At the r²SCAN level, a Zn atom (neighbours O at 1.95, 2.00, 2.05 and 2.07 Å; nearest metal Zn at 2.74 Å; 3.98 Å from the defect) at an O vacancy (charge +1; the missing O was bonded to 4 Zn; nearest metals Zn at 1.8 Å, Zn at 2.1 Å, Zn at 2.3 Å, Zn at 2.5 Å and Zn at 3.4 Å) in amorphous GaZnO_x (Ga/Zn = 1/5) (remark: a learned potential made the glass; this form is never the stable one in HSE06) shows a net s spin on the atom (in its PAW sphere) of 0.003 electrons, a net p spin on the atom (in its PAW sphere) of 0.002 electrons and a net d spin on the atom (in its PAW sphere) of 0.001 electrons.

According to LAK on r2SCAN geometries, an O atom (neighbours Ga at 1.79 Å (which has 3 O), Zn at 1.94 Å (4 O), Zn at 1.96 Å (4 O); 3.13 Å from the defect) at an O vacancy (charge +1; the missing O was bonded to 1 Ga and 2 Zn; nearest metals Ga at 1.9 Å, Zn at 2.2 Å, Zn at 2.3 Å, Zn at 3.3 Å and Zn at 3.4 Å) in amorphous GaZnO_x (Ga/Zn = 1/2) (remark: a learned potential made the glass; this form is never the stable one in HSE06) has a net s spin on the atom (in its PAW sphere) of 0.005 electrons and a net p spin on the atom (in its PAW sphere) of 0.050 electrons.

At the r²SCAN level, an O atom (neighbours Zn at 1.93 Å (which has 3 O), In at 2.04 Å (5 O), In at 2.09 Å (5 O); 3.02 Å from the defect) at an O vacancy (charge +1; the missing O was bonded to 1 In and 3 Zn; nearest metals Zn at 1.5 Å, Zn at 2.1 Å, In at 2.5 Å, Zn at 3.5 Å and Ga at 3.6 Å) in non-crystalline In–Ga–Zn oxide with [In]:[Ga]:[Zn] = 2:1:2 (remark: a learned potential made the glass; it may ionize in a larger cell; this form is never the stable one in HSE06) shows a net s spin on the atom (in its PAW sphere) of 0.003 electrons and a net p spin on the atom (in its PAW sphere) of 0.035 electrons.

At the HSE06 on r2SCAN geometries level, a Ga atom (neighbours O at 1.89, 1.93, 2.04 and 2.17 Å; H at 1.97 Å; nearest metal Ga at 2.72 Å; 1.76 Å from the defect) with the most spin in its sphere at an O vacancy holding one H (charge 0; as H on metal; the missing O was bonded to 2 Ga and 1 Zn; nearest metals Ga at 1.8 Å, Zn at 2.0 Å, Ga at 2.2 Å, Ga at 2.6 Å and Ga at 2.8 Å) in amorphous GaZnO_x (Ga/Zn = 5/1) (remark: a learned potential made the glass; this form is never the stable one in HSE06) shows a net s spin on the atom (in its PAW sphere) of 0.104 electrons, a net p spin on the atom (in its PAW sphere) of 0.062 electrons and a net d spin on the atom (in its PAW sphere) of 0.011 electrons.

At the HSE06 on r2SCAN geometries level, an O atom (neighbours Ga at 1.85 Å (which has 4 O), Zn at 2.02 Å (4 O), Zn at 2.05 Å (4 O), Zn at 2.15 Å (5 O); 2.3 Å from the defect) at interstitial H (charge 0; as H on metal; nearest metals Zn at 1.8 Å, Zn at 1.9 Å, Ga at 2.5 Å, Ga at 3.2 Å and Zn at 3.5 Å) in amorphous GaZnO_x (Ga/Zn = 1/1) (remark: a learned potential made the glass; the structure isn't a minimum in HSE06; this form is never the stable one in HSE06) shows a net s spin on the atom (in its PAW sphere) of 0.007 electrons and a net p spin on the atom (in its PAW sphere) of 0.167 electrons.

According to r²SCAN, a Ga atom (neighbours O at 1.92, 1.92, 1.94, 1.95 and 1.97 Å; nearest metal Ga at 2.84 Å; 4.21 Å from the defect) at an O vacancy (charge +1; the missing O was bonded to 1 Ga and 3 Zn; nearest metals Ga at 1.6 Å, Zn at 2.0 Å, Zn at 2.0 Å, Zn at 2.6 Å and Zn at 3.5 Å) in non-crystalline In–Ga–Zn oxide with [In]:[Ga]:[Zn] = 1:3:6 (remark: a learned potential made the glass; this form is never the stable one in HSE06) has a net s spin on the atom (in its PAW sphere) of 0.002 electrons, a net p spin on the atom (in its PAW sphere) of 0.002 electrons and a net d spin on the atom (in its PAW sphere) of 0.002 electrons.

According to LAK on r2SCAN geometries, an In atom (neighbours O at 2.11, 2.17, 2.20, 2.22, 2.22 and 2.22 Å; nearest metal Ga at 3.02 Å; 5.08 Å from the defect) at an O vacancy (charge +1; the missing O was bonded to 1 In and 2 Ga; nearest metals Ga at 1.8 Å, Ga at 1.9 Å, In at 2.3 Å, In at 3.5 Å and Ga at 3.6 Å) in amorphous InGaO_x (In/Ga = 1/1) (remark: a learned potential made the glass; this form is never the stable one in HSE06) has a net s spin on the atom (in its PAW sphere) of 0.002 electrons, a net p spin on the atom (in its PAW sphere) of 0.001 electrons and a net d spin on the atom (in its PAW sphere) of 0.001 electrons.

According to r²SCAN, an In atom (neighbours O at 2.05, 2.06, 2.13, 2.24 and 2.55 Å; nearest metal In at 3.40 Å; 2.56 Å from the defect) at interstitial H (charge 0; as H on metal; nearest metals In at 2.2 Å, In at 2.6 Å, Ga at 2.6 Å, In at 2.7 Å and In at 3.0 Å) in non-crystalline In–Ga–Zn oxide with [In]:[Ga]:[Zn] = 4:1:1 (remark: a learned potential made the glass; the structure isn't a minimum in HSE06; this form is never the stable one in HSE06) has a net s spin on the atom (in its PAW sphere) of -0.003 electrons, a net p spin on the atom (in its PAW sphere) of -0.002 electrons and a net d spin on the atom (in its PAW sphere) of 0.002 electrons.

According to LAK on r2SCAN geometries, an In atom (neighbours O at 2.03, 2.17, 2.18, 2.18 and 2.20 Å; nearest metal Zn at 2.77 Å; 2.17 Å from the defect) at an O vacancy (charge +1; the missing O was bonded to 1 In, 1 Ga and 1 Zn; nearest metals Zn at 1.7 Å, Ga at 2.0 Å, In at 2.2 Å, Ga at 2.8 Å and Zn at 3.5 Å) in non-crystalline In–Ga–Zn oxide with [In]:[Ga]:[Zn] = 2:1:1 (remark: a learned potential made the glass; it may ionize in a larger cell; this form is never the stable one in HSE06) has a net s spin on the atom (in its PAW sphere) of 0.015 electrons, a net p spin on the atom (in its PAW sphere) of 0.031 electrons and a net d spin on the atom (in its PAW sphere) of 0.015 electrons.

According to LAK on r2SCAN geometries, an In atom (neighbours O at 2.03, 2.10, 2.12, 2.17 and 2.24 Å; nearest metal Ga at 2.96 Å; 4.79 Å from the defect) at an O vacancy (charge +1; the missing O was bonded to 1 In, 1 Ga and 2 Zn; nearest metals Ga at 1.8 Å, Zn at 2.1 Å, Zn at 2.1 Å, In at 2.7 Å and In at 3.2 Å) in amorphous InGaZnO4 (remark: a learned potential made the glass; this form is never the stable one in HSE06) has a net s spin on the atom (in its PAW sphere) of 0.002 electrons, a net p spin on the atom (in its PAW sphere) of 0.001 electrons and a net d spin on the atom (in its PAW sphere) of 0.000 electrons.

At the LAK on r2SCAN geometries level, a Ga atom (neighbours O at 1.81, 1.83 and 1.90 Å; nearest metal Ga at 3.06 Å; 2.05 Å from the defect) with the most spin in its sphere at an O vacancy holding one H (charge 0; as H on metal; the missing O was bonded to 3 Ga; nearest metals Ga at 1.6 Å, Ga at 2.1 Å, Ga at 2.1 Å, Zn at 3.4 Å and Ga at 3.5 Å) in amorphous GaZnO_x (Ga/Zn = 2/1) (remark: a learned potential made the glass; this form is never the stable one in HSE06) shows a net s spin on the atom (in its PAW sphere) of 0.056 electrons, a net p spin on the atom (in its PAW sphere) of 0.074 electrons and a net d spin on the atom (in its PAW sphere) of 0.011 electrons.

At the LAK on r2SCAN geometries level, a Ga atom (neighbours O at 1.84, 1.86, 1.88 and 1.97 Å; nearest metal Ga at 2.74 Å; 4.12 Å from the defect) at an O vacancy (charge +1; the missing O was bonded to 1 In and 2 Ga; nearest metals Ga at 1.8 Å, In at 2.0 Å, Ga at 2.5 Å, Ga at 3.4 Å and Ga at 3.5 Å) in amorphous In-Ga oxide (In:Ga = 1:5) (remark: a learned potential made the glass) shows a net s spin on the atom (in its PAW sphere) of 0.008 electrons, a net p spin on the atom (in its PAW sphere) of 0.006 electrons and a net d spin on the atom (in its PAW sphere) of 0.001 electrons.

At the HSE06 on r2SCAN geometries level, an O atom (neighbours Ga at 1.80 Å (which has 3 O), Zn at 1.95 Å (5 O), Zn at 1.99 Å (4 O); 2.61 Å from the defect) at an O vacancy holding one H (charge 0; as H on metal; the missing O was bonded to 1 In and 3 Ga; nearest metals Ga at 1.7 Å, In at 2.2 Å, Ga at 2.3 Å, Ga at 2.4 Å and Ga at 3.0 Å) in non-crystalline In–Ga–Zn oxide with [In]:[Ga]:[Zn] = 1:3:2 (remark: a learned potential made the glass; this form is never the stable one in HSE06) shows a net s spin on the atom (in its PAW sphere) of 0.002 electrons and a net p spin on the atom (in its PAW sphere) of 0.040 electrons.

According to HSE06 on r2SCAN geometries, a Ga atom (neighbours O at 1.87, 1.87, 1.88 and 1.91 Å; nearest metal Ga at 2.91 Å; 5.19 Å from the defect) at interstitial H (charge 0; as a hydroxyl; nearest metals Ga at 2.2 Å, Ga at 2.6 Å, Ga at 2.7 Å, Ga at 2.7 Å and Ga at 2.7 Å) in am-Ga₂O₃ (remark: a learned potential made the glass; this form is never the stable one in HSE06) has a net s spin on the atom (in its PAW sphere) of 0.002 electrons, a net p spin on the atom (in its PAW sphere) of 0.001 electrons and a net d spin on the atom (in its PAW sphere) of 0.001 electrons.

According to HSE06 on r2SCAN geometries, an In atom (neighbours O at 2.08, 2.15, 2.19, 2.23, 2.30 and 2.32 Å; nearest metal Ga at 3.17 Å; 4.19 Å from the defect) at an O vacancy (charge +1; the missing O was bonded to 1 In and 2 Zn; nearest metals Zn at 1.8 Å, In at 1.8 Å, Zn at 1.9 Å, Ga at 3.5 Å and Ga at 3.7 Å) in non-crystalline In–Ga–Zn oxide with [In]:[Ga]:[Zn] = 1:2:1 (remark: a learned potential made the glass; this form is never the stable one in HSE06) has a net s spin on the atom (in its PAW sphere) of 0.005 electrons, a net p spin on the atom (in its PAW sphere) of 0.003 electrons and a net d spin on the atom (in its PAW sphere) of 0.001 electrons.

According to LAK on r2SCAN geometries, an In atom (neighbours O at 2.02, 2.04, 2.29, 2.30 and 2.31 Å; nearest metal Zn at 3.11 Å; 5.12 Å from the defect) at an O vacancy holding one H (charge 0; as H on metal; the missing O was bonded to 3 In; nearest metals In at 1.7 Å, Zn at 2.4 Å, In at 2.5 Å, Zn at 2.5 Å and Zn at 3.2 Å) in amorphous In-Zn oxide (In:Zn = 2:1) (remark: a learned potential made the glass; the structure isn't a minimum in HSE06; it may ionize in a larger cell; this form is never the stable one in HSE06) has a net s spin on the atom (in its PAW sphere) of 0.001 electrons, a net p spin on the atom (in its PAW sphere) of 0.000 electrons and a net d spin on the atom (in its PAW sphere) of 0.000 electrons.

At the LAK on r2SCAN geometries level, a Zn atom (neighbours O at 1.86, 1.86 and 1.98 Å; nearest metal Zn at 3.01 Å; 2.18 Å from the defect) at an O vacancy (charge +1; the missing O was bonded to 2 In, 1 Ga and 1 Zn; nearest metals In at 1.9 Å, Zn at 2.2 Å, Ga at 2.3 Å, In at 2.8 Å and Zn at 3.7 Å) in non-crystalline In–Ga–Zn oxide with [In]:[Ga]:[Zn] = 2:1:3 (remark: a learned potential made the glass; this form is never the stable one in HSE06) shows a net s spin on the atom (in its PAW sphere) of -0.001 electrons, a net p spin on the atom (in its PAW sphere) of 0.011 electrons and a net d spin on the atom (in its PAW sphere) of 0.016 electrons.

According to LAK on r2SCAN geometries, an In atom (neighbours O at 2.06, 2.13, 2.14, 2.19, 2.26 and 2.53 Å; nearest metal Ga at 3.07 Å; 4.97 Å from the defect) at an O vacancy holding one H (charge 0; as H on metal; the missing O was bonded to 2 In and 2 Ga; nearest metals In at 1.7 Å, Zn at 1.8 Å, Ga at 2.2 Å, Ga at 3.2 Å and Ga at 3.6 Å) in amorphous In-Ga-Zn oxide (In:Ga:Zn = 2:3:1) (remark: a learned potential made the glass; it may ionize in a larger cell; this form is never the stable one in HSE06) has a net s spin on the atom (in its PAW sphere) of 0.003 electrons, a net p spin on the atom (in its PAW sphere) of 0.001 electrons and a net d spin on the atom (in its PAW sphere) of 0.000 electrons.

According to HSE06 on r2SCAN geometries, an In atom (neighbours O at 2.14, 2.15, 2.15, 2.19, 2.25 and 2.27 Å; nearest metal Zn at 2.97 Å; 2.95 Å from the defect) at interstitial H (charge 0; as H on metal; nearest metals Zn at 1.7 Å, Ga at 2.5 Å, In at 2.8 Å, Ga at 2.9 Å and In at 2.9 Å) in non-crystalline In–Ga–Zn oxide with [In]:[Ga]:[Zn] = 3:2:1 (remark: a learned potential made the glass; this form is never the stable one in HSE06) has a net s spin on the atom (in its PAW sphere) of -0.002 electrons, a net p spin on the atom (in its PAW sphere) of -0.002 electrons and a net d spin on the atom (in its PAW sphere) of -0.001 electrons.

At the HSE06 on r2SCAN geometries level, an In atom (neighbours O at 2.12, 2.18, 2.23, 2.24 and 2.32 Å; nearest metal Ga at 3.39 Å; 2.28 Å from the defect) at an O vacancy (charge +1; the missing O was bonded to 1 In and 2 Ga; nearest metals Ga at 1.8 Å, Ga at 2.1 Å, In at 2.3 Å, In at 3.1 Å and In at 3.5 Å) in amorphous InGaO_x (In/Ga = 2/1) (remark: a learned potential made the glass; it may ionize in a larger cell; this form is never the stable one in HSE06) shows a net s spin on the atom (in its PAW sphere) of 0.033 electrons, a net p spin on the atom (in its PAW sphere) of 0.015 electrons and a net d spin on the atom (in its PAW sphere) of 0.005 electrons.

According to r²SCAN, an In atom (neighbours O at 2.04, 2.09, 2.12, 2.14 and 2.31 Å; nearest metal Zn at 2.92 Å; 4.61 Å from the defect) at an O vacancy (charge +1; the missing O was bonded to 2 Ga and 1 Zn; nearest metals Ga at 1.7 Å, Ga at 2.2 Å, Ga at 3.1 Å, Zn at 3.3 Å and Zn at 3.4 Å) in non-crystalline In–Ga–Zn oxide with [In]:[Ga]:[Zn] = 1:1:2 (remark: a learned potential made the glass; this form is never the stable one in HSE06) has a net s spin on the atom (in its PAW sphere) of 0.006 electrons, a net p spin on the atom (in its PAW sphere) of 0.002 electrons and a net d spin on the atom (in its PAW sphere) of 0.001 electrons.

At the LAK on r2SCAN geometries level, a Ga atom (neighbours O at 1.80, 1.86 and 1.89 Å; nearest metal Ga at 2.92 Å; 1.84 Å from the defect) with the most spin in its sphere at an O vacancy (charge +1; the missing O was bonded to 1 In and 3 Ga; nearest metals Ga at 1.8 Å, Ga at 1.8 Å, Ga at 2.3 Å, In at 2.8 Å and Ga at 3.1 Å) in amorphous In-Ga oxide (In:Ga = 1:2) (remark: a learned potential made the glass; this form is never the stable one in HSE06) shows a net s spin on the atom (in its PAW sphere) of 0.112 electrons, a net p spin on the atom (in its PAW sphere) of 0.112 electrons and a net d spin on the atom (in its PAW sphere) of 0.006 electrons.

According to HSE06 on r2SCAN geometries, an In atom (neighbours O at 2.05, 2.07 and 2.12 Å; nearest metal Zn at 2.73 Å; 1.63 Å from the defect) with the most spin in its sphere at an O vacancy (charge +1; the missing O was bonded to 1 In and 3 Zn; nearest metals In at 1.6 Å, Zn at 2.0 Å, Zn at 2.2 Å, Zn at 2.6 Å and Zn at 3.0 Å) in non-crystalline In–Ga–Zn oxide with [In]:[Ga]:[Zn] = 5:1:6 (remark: a learned potential made the glass; this form is never the stable one in HSE06) has a net s spin on the atom (in its PAW sphere) of 0.102 electrons, a net p spin on the atom (in its PAW sphere) of 0.085 electrons and a net d spin on the atom (in its PAW sphere) of 0.010 electrons.

According to HSE06 on r2SCAN geometries, a Ga atom (neighbours O at 1.82, 1.84 and 1.85 Å; nearest metal Zn at 3.04 Å; 1.84 Å from the defect) with the most spin in its sphere at an O vacancy (charge +1; the missing O was bonded to 3 Ga; nearest metals Ga at 1.8 Å, Ga at 2.0 Å, Ga at 2.2 Å, Zn at 2.9 Å and Ga at 2.9 Å) in non-crystalline In–Ga–Zn oxide with [In]:[Ga]:[Zn] = 1:4:1 (remark: a learned potential made the glass; it may ionize in a larger cell; this form is never the stable one in HSE06) has a net s spin on the atom (in its PAW sphere) of 0.105 electrons, a net p spin on the atom (in its PAW sphere) of 0.095 electrons and a net d spin on the atom (in its PAW sphere) of 0.009 electrons.